Relaxed structures from a DFT study of these cases:
- a 2-atom Nb cluster on monolayer WS2
- a single Nb adatom on monolayer WS2
- a 3-atom Nb cluster on monolayer WS2
- a 4-atom Nb cluster on monolayer WS2
- a 5-atom Nb cluster on monolayer WS2
- a 6-atom Nb cluster on monolayer WS2

They can include metastable forms and reference structures, such as a clean host or a free molecule. Learned potentials proposed many of the starting structures, and made any amorphous part.

A slab (Nb3S32W16, net moment 1 μB), relaxed in r2SCAN+rVV10:
51
Lattice="12.6804 0 0 6.3402 10.9816 0 0 0 21.6" pbc="T T F"
S 1.58 0.917 2.013
S 4.748 0.913 2.005
S 7.921 0.918 1.988
S 11.105 0.922 1.999
S 6.338 3.646 1.985
S 3.167 3.657 2.005
S 9.515 3.662 1.997
S 12.685 3.663 2.006
S 4.745 6.398 1.992
S 7.933 6.408 1.991
S 11.1 6.402 2.001
S 14.266 6.399 2.001
S 6.343 9.159 2.005
S 9.51 9.152 2.002
S 12.671 9.152 1.992
S 15.846 9.157 1.987
W 9.506 0.013 3.546
W 6.341 5.477 3.534
W 14.258 8.238 3.548
W 17.433 8.235 3.541
W 6.342 -0.001 3.559
W 12.679 0.004 3.576
W 1.585 2.748 3.575
W 4.758 2.747 3.564
W 7.924 2.744 3.554
W 11.098 2.749 3.564
W 3.17 5.488 3.57
W 9.514 5.49 3.56
W 12.681 5.491 3.567
W 7.928 8.237 3.562
W 11.094 8.233 3.564
W 9.507 10.978 3.571
S 1.587 0.918 5.139
S 4.759 0.915 5.125
S 7.924 0.918 5.122
S 11.085 0.921 5.128
S 3.175 3.659 5.136
S 6.346 3.661 5.12
S 9.508 3.66 5.121
S 12.678 3.663 5.134
S 4.779 6.406 5.149
S 7.911 6.399 5.121
S 11.094 6.405 5.129
S 14.286 6.422 5.144
S 6.34 9.139 5.145
S 9.511 9.146 5.132
S 12.679 9.152 5.125
S 15.842 9.154 5.108
Nb 5.669 7.537 7.214
Nb 15.936 7.725 7.259
Nb 16.981 8.323 9.119

A slab (Nb3S32W16, net moment 1 μB), relaxed in PBEsol:
51
Lattice="12.5852 0 0 6.2926 10.8991 0 0 0 21.4378" pbc="T T F"
S 7.848 0.902 1.922
S 11.03 0.902 1.922
S 6.278 3.62 1.922
S 9.439 3.632 1.903
S 12.6 3.62 1.921
S 7.869 6.377 1.923
S 11.008 6.377 1.922
S 1.576 0.907 1.971
S 4.717 0.907 1.971
S 3.146 3.691 2.018
S 4.698 6.37 1.996
S 14.179 6.37 1.996
S 6.245 9.054 2.017
S 9.439 9.085 1.972
S 12.633 9.054 2.017
S 15.731 9.058 1.995
W 3.146 0.001 3.544
W 6.306 0.016 3.532
W 9.439 0.05 3.492
W 12.571 0.016 3.532
W 4.74 2.729 3.532
W 7.871 2.728 3.483
W 11.007 2.728 3.483
W 14.138 2.73 3.532
W 6.336 5.424 3.492
W 9.439 5.443 3.483
W 12.542 5.424 3.491
W 7.872 8.154 3.533
W 11.006 8.154 3.533
W 15.731 5.522 3.591
W 14.22 8.139 3.589
W 17.243 8.139 3.588
S 9.439 3.633 5.048
S 1.565 0.913 5.104
S 4.727 0.913 5.105
S 7.876 0.948 5.079
S 11.001 0.948 5.079
S 3.146 3.617 5.129
S 6.332 3.623 5.08
S 12.545 3.623 5.079
S 7.895 6.328 5.08
S 10.983 6.327 5.079
S 6.307 9.091 5.129
S 9.439 9.074 5.104
S 12.571 9.091 5.129
S 4.886 6.263 5.222
S 13.991 6.262 5.222
S 15.732 9.275 5.223
Nb 15.731 5.819 6.759
Nb 14.479 7.989 6.762
Nb 16.982 7.989 6.763

A slab (Nb3S32W16, net moment 1 μB), relaxed in rev-vdW-DF2:
51
Lattice="12.6932 0 0 6.3466 10.9926 0 0 0 21.6218" pbc="T T F"
S 7.918 0.912 1.946
S 11.122 0.912 1.946
S 6.335 3.653 1.946
S 9.52 3.664 1.93
S 12.705 3.653 1.946
S 7.937 6.428 1.946
S 11.102 6.428 1.946
S 1.588 0.915 1.992
S 4.759 0.915 1.992
S 3.173 3.716 2.037
S 4.742 6.422 2.015
S 14.298 6.422 2.015
S 6.301 9.135 2.036
S 12.739 9.135 2.037
S 15.867 9.14 2.015
S 9.52 9.163 1.991
W 9.52 0.049 3.524
W 7.938 2.751 3.517
W 11.101 2.751 3.517
W 6.389 5.472 3.524
W 9.52 5.491 3.517
W 12.651 5.472 3.524
W 3.173 0 3.572
W 6.362 0.017 3.561
W 12.679 0.017 3.561
W 4.782 2.752 3.562
W 14.258 2.752 3.562
W 15.866 5.569 3.613
W 7.941 8.224 3.561
W 11.099 8.224 3.561
W 14.344 8.207 3.613
W 17.39 8.208 3.612
S 1.579 0.92 5.142
S 4.768 0.92 5.141
S 7.944 0.954 5.12
S 11.096 0.954 5.12
S 6.384 3.654 5.12
S 9.52 3.664 5.09
S 12.655 3.654 5.12
S 7.961 6.386 5.12
S 11.079 6.386 5.12
S 9.52 9.152 5.141
S 3.173 3.648 5.163
S 6.36 9.168 5.16
S 12.68 9.168 5.16
S 4.917 6.322 5.27
S 14.122 6.321 5.271
S 15.866 9.34 5.269
Nb 15.867 5.877 6.846
Nb 14.613 8.051 6.85
Nb 17.124 8.053 6.847

A slab (Nb3S32W16, net moment 1 μB), relaxed in PBEsol:
51
Lattice="12.5852 0 0 6.2926 10.8991 0 0 0 21.4378" pbc="T T F"
S 4.7 0.917 1.918
S 7.888 0.909 1.947
S 9.432 9.082 1.949
S 1.57 0.911 1.96
S 11.023 0.914 1.955
S 3.147 3.637 1.952
S 6.306 3.627 1.956
S 9.438 3.632 1.97
S 12.585 3.652 1.973
S 11.016 6.346 1.974
S 4.728 6.353 1.954
S 7.876 6.352 1.963
S 14.16 6.391 2.015
S 12.596 9.046 1.999
S 6.29 9.079 1.96
S 15.716 9.061 1.995
W 3.153 0.001 3.517
W 6.272 0.018 3.482
W 1.578 2.729 3.527
W 4.723 2.718 3.511
W 7.867 2.718 3.532
W 11.014 2.724 3.532
W 3.175 5.439 3.525
W 6.3 5.446 3.526
W 9.441 5.446 3.542
W 4.729 8.161 3.53
W 7.864 8.174 3.525
W 10.977 8.165 3.536
W 6.293 10.896 3.528
W 15.749 10.893 3.524
W 12.576 5.458 3.557
W 14.167 8.2 3.598
S 1.581 0.907 5.087
S 4.728 0.903 5.088
S 7.845 0.856 5.096
S 11.019 0.911 5.099
S 3.16 3.619 5.09
S 6.291 3.628 5.092
S 9.437 3.624 5.104
S 12.587 3.623 5.104
S 14.191 6.298 5.132
S 4.734 6.35 5.103
S 7.863 6.356 5.098
S 11.003 6.363 5.125
S 6.298 9.079 5.098
S 9.422 9.092 5.105
S 15.796 9.136 5.178
S 12.424 9.209 5.176
Nb 14.097 8.325 6.706
Nb 14.244 10.685 7.359
Nb 12.142 9.725 7.503

A slab (Nb3S32W16, net moment 1 μB), relaxed in rev-vdW-DF2:
51
Lattice="12.6932 0 0 6.3466 10.9926 0 0 0 21.6218" pbc="T T F"
S 4.744 0.922 1.945
S 1.583 0.918 1.983
S 7.95 0.916 1.973
S 11.12 0.921 1.977
S 3.173 3.669 1.974
S 6.361 3.658 1.979
S 9.517 3.663 1.993
S 12.693 3.683 1.995
S 4.768 6.406 1.976
S 7.943 6.404 1.985
S 11.108 6.4 1.995
S 14.282 6.443 2.035
S 12.704 9.129 2.023
S 15.855 9.14 2.012
S 6.345 9.16 1.979
S 9.514 9.161 1.97
W 3.179 0.002 3.549
W 6.325 0.016 3.522
W 4.763 2.743 3.542
W 7.933 2.742 3.564
W 11.108 2.748 3.563
W 1.59 2.753 3.558
W 3.2 5.486 3.556
W 6.354 5.491 3.557
W 9.521 5.492 3.573
W 12.683 5.505 3.585
W 4.772 8.232 3.558
W 7.931 8.243 3.552
W 11.072 8.234 3.566
W 14.292 8.268 3.622
W 6.347 10.989 3.56
W 15.885 10.986 3.552
S 1.594 0.916 5.128
S 4.761 0.918 5.127
S 7.917 0.863 5.138
S 11.112 0.92 5.137
S 3.186 3.651 5.13
S 6.344 3.659 5.133
S 9.518 3.654 5.144
S 12.695 3.656 5.143
S 4.775 6.405 5.141
S 7.93 6.412 5.137
S 6.354 9.156 5.136
S 9.499 9.167 5.141
S 11.097 6.417 5.162
S 14.309 6.357 5.17
S 15.936 9.214 5.207
S 12.539 9.277 5.221
Nb 14.24 8.415 6.783
Nb 14.341 10.793 7.459
Nb 12.246 9.782 7.58

A slab (Nb4S32W16), relaxed in r2SCAN+rVV10:
52
Lattice="12.6804 0 0 6.3402 10.9816 0 0 0 21.6" pbc="T T F"
S 1.591 0.912 2.017
S 4.732 0.902 1.969
S 7.926 0.917 1.967
S 11.118 0.931 1.995
S 3.147 3.664 1.992
S 6.342 3.66 1.966
S 9.522 3.667 2.018
S 12.673 3.659 2.027
S 4.741 6.416 1.986
S 7.951 6.417 1.995
S 11.09 6.4 2.027
S 14.252 6.398 2.013
S 12.672 9.13 1.992
S 15.853 9.134 1.986
S 6.343 9.153 2.008
S 9.511 9.158 2.017
W 6.323 0.005 3.51
W 4.751 2.728 3.51
W 6.342 5.504 3.515
W 15.863 10.977 3.516
W 0.001 0 3.571
W 3.178 0.004 3.579
W 1.583 2.741 3.578
W 7.923 2.744 3.553
W 11.091 2.737 3.589
W 3.17 5.49 3.56
W 9.501 5.491 3.589
W 12.674 5.487 3.588
W 7.926 8.238 3.571
W 11.091 8.237 3.578
W 14.265 8.237 3.561
W 17.433 8.235 3.563
S 1.588 0.913 5.141
S 4.809 0.946 5.147
S 7.937 0.907 5.103
S 11.079 0.895 5.128
S 3.2 3.653 5.112
S 6.34 3.675 5.102
S 12.684 3.655 5.149
S 4.766 6.393 5.12
S 7.899 6.402 5.128
S 11.092 6.411 5.149
S 14.273 6.41 5.13
S 6.337 9.149 5.13
S 9.51 9.155 5.141
S 12.689 9.181 5.112
S 15.845 9.167 5.12
S 9.486 3.647 5.175
Nb 8.14 0.672 7.47
Nb 6.242 3.974 7.468
Nb 6.043 1.66 7.646
Nb 8.367 3.002 7.576

A slab (Nb4S32W16, net moment 2 μB), relaxed in r2SCAN+rVV10:
52
Lattice="12.6804 0 0 6.3402 10.9816 0 0 0 21.6" pbc="T T F"
S 1.593 0.93 1.944
S 4.753 0.929 1.948
S 6.332 9.135 1.945
S 9.514 9.145 1.934
S 7.933 0.935 2.038
S 11.092 0.928 2.018
S 12.632 3.639 2.043
S 3.172 3.667 1.991
S 4.76 6.389 1.994
S 7.912 6.389 1.964
S 11.104 6.392 1.971
S 14.263 6.396 1.999
S 12.693 9.139 1.958
S 15.848 9.191 2.018
S 6.405 3.633 2.06
S 9.511 3.635 2.071
W 1.594 2.72 3.543
W 4.744 2.717 3.545
W 9.5 5.538 3.549
W 4.773 8.234 3.538
W 7.93 8.238 3.507
W 11.09 8.239 3.513
W 14.25 8.237 3.549
W 6.387 10.956 3.508
W 9.511 10.975 3.504
W 12.627 10.964 3.52
W 9.52 0.054 3.574
W 7.984 2.705 3.645
W 11.052 2.695 3.619
W 3.17 5.488 3.563
W 6.359 5.512 3.563
W 12.66 5.505 3.562
S 1.612 0.89 5.088
S 4.721 0.893 5.097
S 3.17 3.648 5.11
S 12.699 3.657 5.138
S 4.757 6.419 5.116
S 14.262 6.411 5.116
S 7.92 6.463 5.112
S 11.095 6.453 5.107
S 6.37 9.136 5.085
S 12.651 9.139 5.091
S 9.508 9.156 5.067
S 15.859 9.153 5.113
S 11.247 0.803 5.213
S 6.31 3.667 5.16
S 7.76 0.797 5.269
S 9.506 3.964 5.414
Nb 8.102 2.639 6.693
Nb 10.872 2.605 6.742
Nb 9.535 0.387 6.903
Nb 9.492 1.857 8.926

A slab (Nb4S32W16, net moment 2 μB), relaxed in r2SCAN+rVV10:
52
Lattice="12.6804 0 0 6.3402 10.9816 0 0 0 21.6" pbc="T T F"
S 1.594 0.92 2.001
S 4.732 0.935 1.974
S 7.953 0.943 1.968
S 11.131 0.94 1.979
S 3.155 3.677 1.995
S 6.356 3.671 2.011
S 9.493 3.659 2.038
S 12.67 3.665 2.017
S 4.762 6.404 2.005
S 7.928 6.413 2.009
S 11.085 6.394 2.006
S 14.26 6.401 2.007
S 12.674 9.124 1.964
S 15.857 9.125 1.972
S 6.346 9.151 2
S 9.502 9.155 1.991
W 4.752 2.764 3.544
W 12.691 10.976 3.484
W 15.888 10.965 3.504
W 0.01 0.003 3.559
W 7.9 2.731 3.579
W 11.093 2.736 3.581
W 14.265 2.748 3.567
W 6.349 5.501 3.569
W 9.501 5.505 3.578
W 12.675 5.498 3.577
W 15.85 5.497 3.57
W 4.758 8.237 3.56
W 7.929 8.244 3.57
W 11.078 8.237 3.551
W 14.263 8.245 3.554
W 9.515 10.974 3.563
S 7.936 0.735 5.123
S 1.595 0.913 5.129
S 4.808 0.913 5.12
S 11.093 0.898 5.119
S 3.165 3.662 5.125
S 12.682 3.662 5.136
S 4.755 6.415 5.132
S 7.922 6.419 5.144
S 11.094 6.421 5.138
S 14.264 6.424 5.131
S 6.341 9.157 5.126
S 9.518 9.16 5.136
S 12.659 9.194 5.105
S 15.842 9.167 5.123
S 6.273 3.663 5.182
S 9.511 3.66 5.175
Nb 7.748 2.453 6.794
Nb 5.698 1.161 7.444
Nb 14.555 10.924 7.376
Nb 12.581 9.811 7.579

A slab (Nb4S32W16, net moment 2 μB), relaxed in r2SCAN+rVV10:
52
Lattice="12.6804 0 0 6.3402 10.9816 0 0 0 21.6" pbc="T T F"
S 1.586 0.911 2.006
S 4.75 0.899 1.991
S 7.926 0.906 1.998
S 11.1 0.899 1.991
S 3.163 3.662 1.997
S 6.329 3.662 1.965
S 9.522 3.662 1.964
S 12.688 3.662 1.997
S 4.744 6.418 1.994
S 7.926 6.415 1.995
S 11.106 6.418 1.995
S 14.265 6.413 2.011
S 6.345 9.149 2.01
S 9.505 9.149 2.011
S 12.68 9.153 2.016
S 15.851 9.153 2.015
W 4.754 2.729 3.539
W 11.096 2.729 3.538
W 7.926 2.757 3.525
W 6.333 5.488 3.537
W 9.517 5.487 3.537
W 6.331 0.009 3.569
W 9.52 0.009 3.569
W 1.585 2.744 3.565
W 3.174 5.492 3.565
W 12.676 5.492 3.565
W 4.76 8.238 3.574
W 7.925 8.237 3.573
W 11.091 8.238 3.575
W 14.265 8.242 3.579
W 6.341 10.98 3.569
W 9.509 10.98 3.57
S 1.585 0.916 5.131
S 4.753 0.923 5.136
S 11.098 0.923 5.136
S 7.926 0.959 5.15
S 3.18 3.655 5.122
S 6.353 3.658 5.099
S 9.498 3.657 5.098
S 12.67 3.655 5.122
S 4.764 6.399 5.128
S 7.925 6.366 5.148
S 11.086 6.398 5.128
S 14.266 6.402 5.131
S 6.344 9.152 5.141
S 9.506 9.152 5.141
S 12.678 9.159 5.14
S 15.853 9.159 5.14
Nb 7.933 1.626 7.631
Nb 6.595 3.573 7.622
Nb 9.269 3.567 7.622
Nb 7.93 5.53 7.622

A slab (Nb4S32W16, net moment 2 μB), relaxed in r2SCAN+rVV10:
52
Lattice="12.6804 0 0 6.3402 10.9816 0 0 0 21.6" pbc="T T F"
S 9.509 9.151 1.943
S 1.585 0.929 1.961
S 4.749 0.933 1.953
S 7.936 0.921 2.03
S 6.368 3.647 2.017
S 12.641 3.638 2.027
S 3.165 3.662 1.99
S 4.754 6.406 1.993
S 7.91 6.4 1.964
S 11.109 6.399 1.96
S 14.264 6.401 1.99
S 6.328 9.142 1.965
S 12.693 9.137 1.953
S 15.854 9.184 2.018
S 11.089 0.916 2.052
S 9.508 3.654 2.051
W 3.171 -0.001 3.514
W 4.75 2.73 3.545
W 9.513 5.549 3.547
W 7.927 8.237 3.519
W 11.095 8.238 3.514
W 14.249 8.24 3.545
W 6.392 10.954 3.55
W 12.636 10.956 3.526
W 9.502 0.032 3.581
W 1.586 2.725 3.55
W 7.949 2.723 3.579
W 11.053 2.721 3.592
W 6.351 5.502 3.553
W 12.663 5.503 3.55
W 15.849 5.49 3.552
W 4.771 8.241 3.554
S 1.627 0.902 5.108
S 4.728 0.902 5.097
S 3.169 3.656 5.108
S 6.331 3.661 5.128
S 12.684 3.663 5.13
S 4.755 6.406 5.112
S 7.917 6.444 5.107
S 11.104 6.448 5.107
S 14.261 6.408 5.107
S 6.37 9.124 5.108
S 12.655 9.134 5.097
S 15.847 9.144 5.129
S 9.513 9.153 5.074
S 7.738 0.807 5.268
S 11.324 0.783 5.339
S 9.511 3.92 5.333
Nb 9.495 0.241 6.714
Nb 8.124 2.614 6.714
Nb 10.9 2.633 6.683
Nb 9.471 1.815 8.802

A slab (Nb4S32W16, net moment 2 μB), relaxed in r2SCAN+rVV10:
52
Lattice="12.6804 0 0 6.3402 10.9816 0 0 0 21.6" pbc="T T F"
S 1.594 0.929 1.95
S 4.751 0.931 1.949
S 9.512 9.147 1.946
S 7.941 0.915 2.027
S 11.088 0.912 2.03
S 6.375 3.65 2.022
S 12.64 3.644 2.024
S 3.168 3.664 1.985
S 4.757 6.4 1.993
S 7.918 6.395 1.976
S 11.103 6.394 1.974
S 14.261 6.397 1.992
S 6.331 9.132 1.958
S 12.693 9.135 1.96
S 15.851 9.175 2.016
S 9.506 3.653 2.073
W 1.588 2.726 3.541
W 4.749 2.73 3.541
W 7.928 8.237 3.521
W 11.095 8.237 3.521
W 14.252 8.232 3.549
W 6.391 10.956 3.524
W 9.514 10.98 3.513
W 12.638 10.964 3.524
W 9.512 0.03 3.576
W 7.942 2.707 3.59
W 11.064 2.707 3.59
W 3.168 5.488 3.552
W 6.352 5.504 3.559
W 9.511 5.548 3.571
W 12.664 5.501 3.558
W 4.77 8.235 3.55
S 1.616 0.901 5.096
S 4.73 0.903 5.096
S 3.168 3.651 5.104
S 6.321 3.663 5.137
S 12.688 3.656 5.129
S 4.753 6.406 5.115
S 14.264 6.404 5.114
S 7.911 6.452 5.118
S 11.11 6.452 5.119
S 6.366 9.137 5.098
S 12.659 9.14 5.096
S 15.849 9.145 5.126
S 9.512 9.156 5.078
S 7.757 0.815 5.259
S 11.273 0.811 5.252
S 9.509 3.95 5.404
Nb 8.072 2.634 6.675
Nb 10.91 2.615 6.699
Nb 9.505 0.262 6.777
Nb 9.514 1.782 8.789

A slab (Nb4S32W16, net moment 2 μB), relaxed in PBEsol:
52
Lattice="12.5852 0 0 6.2926 10.8991 0 0 0 21.4378" pbc="T T F"
S 4.694 0.932 1.936
S 7.896 0.942 1.933
S 11.052 0.934 1.941
S 15.739 9.049 1.938
S 12.578 9.053 1.93
S 1.582 0.912 1.967
S 6.311 3.642 1.986
S 9.415 3.628 2.011
S 12.574 3.64 1.983
S 3.132 3.651 1.963
S 11.002 6.346 1.973
S 4.73 6.353 1.981
S 7.865 6.362 1.982
S 14.155 6.355 1.978
S 6.297 9.079 1.971
S 9.429 9.085 1.958
W 12.593 10.896 3.449
W 0.009 0.002 3.531
W 4.715 2.741 3.519
W 14.157 2.727 3.537
W 12.579 5.458 3.55
W 15.731 5.456 3.546
W 4.721 8.174 3.537
W 7.869 8.182 3.545
W 10.993 8.177 3.523
W 14.154 8.187 3.529
W 9.445 10.892 3.532
W 15.773 10.883 3.467
W 7.838 2.707 3.564
W 11.01 2.713 3.552
W 6.303 5.455 3.552
W 9.431 5.466 3.55
S 7.882 0.719 5.085
S 1.584 0.907 5.103
S 4.777 0.901 5.096
S 11.004 0.889 5.095
S 3.139 3.633 5.103
S 12.588 3.633 5.111
S 4.718 6.367 5.114
S 7.866 6.372 5.125
S 11.012 6.376 5.115
S 14.155 6.378 5.109
S 6.294 9.09 5.106
S 9.449 9.094 5.114
S 12.56 9.132 5.085
S 15.719 9.107 5.103
S 6.219 3.633 5.173
S 9.446 3.634 5.153
Nb 7.719 2.432 6.723
Nb 14.429 10.835 7.327
Nb 5.674 1.205 7.368
Nb 12.445 9.762 7.516

A slab (Nb4S32W16, net moment 2 μB), relaxed in rev-vdW-DF2:
52
Lattice="12.6932 0 0 6.3466 10.9926 0 0 0 21.6218" pbc="T T F"
S 1.597 0.919 1.989
S 4.739 0.936 1.962
S 7.962 0.944 1.959
S 11.143 0.939 1.966
S 3.159 3.681 1.984
S 6.364 3.672 2.004
S 9.497 3.66 2.032
S 12.682 3.671 2.006
S 4.769 6.406 1.997
S 7.935 6.417 2
S 11.097 6.402 1.996
S 14.274 6.411 2
S 12.686 9.136 1.959
S 15.872 9.132 1.961
S 6.352 9.159 1.989
S 9.512 9.164 1.98
W 4.757 2.767 3.548
W 12.704 10.991 3.491
W 15.907 10.976 3.505
W 0.009 0.002 3.561
W 7.903 2.73 3.591
W 11.104 2.736 3.582
W 14.279 2.75 3.568
W 6.357 5.504 3.577
W 9.513 5.513 3.58
W 12.686 5.505 3.581
W 15.866 5.502 3.574
W 4.764 8.243 3.561
W 11.087 8.246 3.555
W 7.936 8.252 3.572
W 14.277 8.257 3.561
W 9.525 10.985 3.562
S 7.954 0.735 5.137
S 1.597 0.914 5.143
S 4.813 0.915 5.136
S 11.105 0.899 5.135
S 3.166 3.665 5.141
S 4.759 6.422 5.149
S 14.278 6.431 5.148
S 6.347 9.166 5.142
S 12.666 9.205 5.13
S 15.863 9.176 5.139
S 6.275 3.669 5.206
S 9.522 3.664 5.189
S 12.695 3.664 5.151
S 7.932 6.427 5.161
S 11.105 6.429 5.156
S 9.526 9.17 5.153
Nb 7.76 2.45 6.814
Nb 14.53 10.945 7.428
Nb 5.707 1.217 7.45
Nb 12.544 9.846 7.606

A slab (Nb4S32W16, net moment 2 μB), relaxed in PBEsol:
52
Lattice="12.5852 0 0 6.2926 10.8991 0 0 0 21.4378" pbc="T T F"
S 1.577 0.927 1.926
S 4.715 0.927 1.925
S 7.847 6.352 1.925
S 11.031 6.352 1.925
S 6.278 9.07 1.925
S 9.439 9.083 1.913
S 12.6 9.07 1.925
S 7.877 0.916 2.012
S 11 0.916 2.014
S 3.146 3.634 1.966
S 6.324 3.615 1.989
S 9.439 3.62 2.011
S 12.553 3.614 1.99
S 4.718 6.357 1.966
S 14.16 6.357 1.966
S 15.732 9.119 1.99
W 3.146 0 3.489
W 1.572 2.707 3.527
W 4.721 2.707 3.526
W 3.146 5.449 3.53
W 6.308 5.457 3.526
W 9.439 5.506 3.508
W 12.57 5.457 3.526
W 4.734 8.183 3.526
W 7.865 8.175 3.488
W 11.013 8.174 3.487
W 14.144 8.183 3.526
W 6.341 10.871 3.509
W 12.537 10.871 3.508
W 9.438 0.029 3.561
W 7.892 2.711 3.56
W 10.985 2.711 3.562
S 1.605 0.893 5.084
S 4.688 0.893 5.083
S 3.147 3.627 5.089
S 6.286 3.637 5.118
S 12.592 3.638 5.119
S 4.724 6.361 5.089
S 7.863 6.393 5.082
S 11.015 6.393 5.083
S 14.153 6.361 5.089
S 6.321 9.062 5.083
S 9.439 9.082 5.05
S 12.557 9.063 5.083
S 15.731 9.073 5.119
S 7.653 0.783 5.269
S 11.225 0.782 5.272
S 9.439 3.882 5.269
Nb 9.438 0.229 6.666
Nb 8.068 2.607 6.661
Nb 10.809 2.607 6.66
Nb 9.436 1.803 8.75

A slab (Nb4S32W16, net moment 2 μB), relaxed in rev-vdW-DF2:
52
Lattice="12.6932 0 0 6.3466 10.9926 0 0 0 21.6218" pbc="T T F"
S 1.59 0.933 1.948
S 4.756 0.933 1.948
S 7.916 6.407 1.947
S 11.124 6.407 1.947
S 6.333 9.149 1.948
S 12.706 9.149 1.947
S 9.52 9.161 1.934
S 7.942 0.923 2.035
S 11.097 0.923 2.037
S 6.376 3.647 2.011
S 12.663 3.646 2.011
S 3.173 3.665 1.988
S 9.52 3.654 2.033
S 4.759 6.411 1.987
S 14.281 6.411 1.986
S 15.867 9.195 2.01
W 3.173 0 3.519
W 9.521 5.554 3.54
W 7.933 8.245 3.518
W 11.107 8.245 3.518
W 6.397 10.963 3.542
W 12.644 10.963 3.54
W 9.519 0.03 3.59
W 1.587 2.73 3.556
W 4.76 2.731 3.556
W 7.961 2.735 3.589
W 11.078 2.735 3.59
W 3.173 5.497 3.56
W 6.361 5.505 3.555
W 12.678 5.505 3.554
W 4.776 8.252 3.555
W 14.264 8.252 3.554
S 1.621 0.901 5.123
S 4.727 0.901 5.122
S 3.173 3.659 5.129
S 4.765 6.415 5.128
S 7.929 6.449 5.121
S 11.111 6.449 5.121
S 14.275 6.415 5.128
S 6.376 9.138 5.122
S 12.664 9.138 5.122
S 9.52 9.161 5.089
S 6.338 3.669 5.154
S 12.701 3.67 5.155
S 15.866 9.149 5.155
S 7.725 0.793 5.314
S 11.316 0.79 5.317
S 9.52 3.91 5.314
Nb 9.518 0.237 6.73
Nb 8.143 2.625 6.727
Nb 10.895 2.626 6.724
Nb 9.519 1.811 8.822

A slab (Nb5S32W16, net moment 1 μB), relaxed in r2SCAN+rVV10:
53
Lattice="12.6804 0 0 6.3402 10.9816 0 0 0 21.6" pbc="T T F"
S 4.747 0.933 1.959
S 7.947 0.935 1.973
S 11.096 0.916 2.014
S 1.566 0.951 2.045
S 3.159 3.663 2.036
S 6.313 3.655 2.018
S 9.523 3.657 1.998
S 4.771 6.427 1.969
S 7.927 6.397 1.99
S 11.1 6.382 1.997
S 14.247 6.41 1.98
S 9.505 9.144 1.963
S 12.675 9.129 1.95
S 6.341 9.163 1.984
S 15.851 9.164 1.982
S 12.708 3.636 2.059
W 3.173 0 3.521
W 15.871 5.551 3.534
W 7.917 8.233 3.54
W 11.094 8.232 3.53
W 14.263 8.245 3.539
W 17.438 8.248 3.548
W 12.686 10.971 3.485
W 1.63 2.742 3.627
W 4.727 2.711 3.558
W 7.93 2.746 3.553
W 11.077 2.732 3.581
W 6.325 5.508 3.551
W 9.506 5.482 3.562
W 12.695 5.499 3.572
W 6.328 10.958 3.578
W 15.843 10.976 3.562
S 7.869 0.917 5.109
S 11.081 0.898 5.138
S 9.498 3.661 5.134
S 4.768 6.438 5.117
S 7.92 6.41 5.113
S 11.093 6.419 5.114
S 14.274 6.437 5.116
S 6.34 9.133 5.127
S 9.511 9.148 5.088
S 15.843 9.15 5.113
S 12.667 9.171 5.095
S 4.779 0.738 5.162
S 6.348 3.65 5.152
S 12.661 3.66 5.152
S 3.258 3.87 5.239
S 1.586 0.802 5.266
Nb 4.659 2.587 6.708
Nb 1.83 2.829 6.8
Nb 2.573 0.81 7.534
Nb 6.895 1.391 7.471
Nb 11.554 10.959 7.489

A slab (Nb5S32W16, net moment 1 μB), relaxed in r2SCAN+rVV10:
53
Lattice="12.6804 0 0 6.3402 10.9816 0 0 0 21.6" pbc="T T F"
S 1.595 0.913 1.967
S 4.764 0.923 2.006
S 7.93 0.917 2.003
S 11.081 0.915 1.97
S 3.18 3.643 1.967
S 9.504 3.648 1.969
S 6.342 3.69 2.039
S 12.68 3.66 1.963
S 4.764 6.412 2.033
S 7.914 6.406 2.014
S 11.098 6.418 1.969
S 14.255 6.422 1.967
S 6.334 9.14 2.014
S 9.504 9.146 2.004
S 15.877 9.14 2.038
S 12.689 9.155 2.007
W 12.679 0.029 3.525
W 1.583 2.743 3.531
W 11.099 2.747 3.533
W 9.534 5.474 3.525
W 12.678 5.49 3.53
W 15.807 5.465 3.525
W 3.164 0.006 3.552
W 6.346 0.003 3.569
W 9.524 0.016 3.562
W 7.947 2.749 3.56
W 4.737 2.756 3.567
W 6.344 5.521 3.595
W 4.782 8.225 3.595
W 7.919 8.232 3.563
W 11.098 8.227 3.556
W 14.265 8.215 3.564
S 1.577 0.928 5.104
S 4.748 0.916 5.119
S 7.935 0.922 5.13
S 11.112 0.937 5.11
S 3.139 3.656 5.115
S 9.537 3.663 5.111
S 12.68 3.66 5.09
S 11.103 6.39 5.105
S 14.246 6.382 5.114
S 12.68 9.146 5.12
S 9.512 9.155 5.129
S 6.344 3.633 5.17
S 4.611 6.32 5.245
S 8.019 6.381 5.193
S 6.364 9.244 5.188
S 15.828 9.167 5.168
Nb 6.279 5.684 6.839
Nb 4.894 8.085 6.845
Nb 7.566 8.043 7.061
Nb 4.53 6.277 8.626
Nb 6.544 7.425 9.055
